Calculated properties

[HSE06] Na2LiNp3Se6 in C2/m: theoretical bandgap energy = 1.3 eV
[HSE06] NaCuUS4 in P2_1/m: theoretical bandgap energy = 0.0 eV